Compound  Case  Method  Remark  Result
wurtzite Al0.75Sc0.25N with Ga on 8.33% of the cation sites  (0001) film at -1% biaxial strain, one quasi-random Al32Sc12Ga4N48 cell, single domain  r2SCAN+rVV10  not checked against measurements  elastic constant C11 340 GPa; elastic constant C12 157 GPa; elastic constant C13 131 GPa; elastic constant C33 281 GPa; elastic constant C44 96 GPa
wurtzite Al0.75Sc0.25N with Lu on 4.17% of the cation sites  stress-free, one quasi-random Al34Sc12Lu2N48 cell, uniform polarization reversal through the layered hexagonal structure  DFT (PBEsol)  not checked against measurements  energy barrier to polarisation reversal, ΔE_b 86.3 meV per formula unit; energy offset of the reversed-polarization state from the starting state, without dopant migration 5.8 meV per formula unit; ½ΔP on switching, c-axis component 112.6 μC/cm²
SiO₂(101) (α-cristobalite, single SiOH: 4.9 nm⁻²)  Cl atom (in ClH2Si; bonded to Si; accepting an H bond from O) of the adsorbed product of the step O-SiMe3* + SiH2Cl2 → O-SiH2Cl* + SiMe3Cl (earlier: SiMe3(NMe2) binds at O-H and loses NMe2 as HNMe2), θ = 0.61 nm⁻²  PBEsol ΔSCF on r2SCAN+rVV10 geometries  not checked against measurements; the product may have lower forms  Cl 2p3/2 binding energy minus that of Cl bonded to Si in gaseous SiH₂Cl₂ -0.53 eV
gas-phase reaction Zr(vinyl)(OMe)3 → Zr(OMe)3 + vinyl  -  a collision-limit estimate on r2SCAN-D4//PBE0-D3(BJ)  not checked against measurements  maximum possible log10 k∞ at 200 °C, k∞ in s⁻¹ -14.6; maximum possible log10 k∞ at 300 °C, k∞ in s⁻¹ -8.6; maximum possible log10 k∞ at 400 °C, k∞ in s⁻¹ -4.5
aqueous conversion of [Co(C4H4O5)(H2O)3] (octahedral, quartet, ligand bound by 1 alcohol OH and 2 carboxyl O, protonated at coordinated alcohol O) to [Co(C4H4O5)(H2O)4] (octahedral, quartet, ligand bound by 2 carboxyl O, protonated at alcohol O)  balanced by liquid water; ligand, in any protonation state: L-malate  LC-ωPBE-D3(BJ)/SMD//B3LYP-D4 with no outer waters  not checked against measurements  standard Gibbs energy change (ΔG°, 25 °C) 28.7 kJ/mol
4H-silicon carbide  pair made of the N interstitial and the N interstitial, 4H polytype, 0 charge state, C site with 4 Si neighbors at 1.89 Å  DFT (r2SCAN)  such values missed their lab check; the frozen core may make Si's shifts 10 to 20% too large  initial-state ΔBE(Si 2p) vs. defect-free crystal (single atom at r = 3.4 Å from defect center) -0.27 eV
a Si dangling bond (backed by three O) near the interface of SiO2 on the polar faces of 4H-SiC  4.6 Å into the amorphous SiO2 from interface 1, the Si face, (0001), of 4H-SiC against SiO2, total charge 0, reaction: Si-F + H2O → Si-OH + HF  HSE06 + transition-state theory with a kT/h prefactor  one path at one site in one model; the bonds that change differ from those named; an end point may not be fully relaxed; not checked against measurements  log10 of the forward rate constant (s⁻¹) from the ZPE-corrected barrier at 125 °C -7.2; log10 of the forward rate constant (s⁻¹) from the ZPE-corrected barrier at 400 °C 1.3; log10 k_−1 (k_−1 in s⁻¹, reverse step, ZPE-corrected) at 125 °C -2.8; log10 k_−1 (k_−1 in s⁻¹, reverse step, ZPE-corrected) at 400 °C 3.8
CCHCHCHC(ads) → CCHCHCC(ads) + H(ads) on the Rh(211) surface  -  harmonic transition-state theory on RPBE//rev-vdW-DF2  -  log10(k_f/s⁻¹) at 200 °C 2.8; log10(k_f/s⁻¹) at 300 °C 4.7; log10(k_f/s⁻¹) at 400 °C 6.0; common logarithm of the rate constant of the back reaction in s⁻¹ per site, at 300 °C and unit coverages 7.6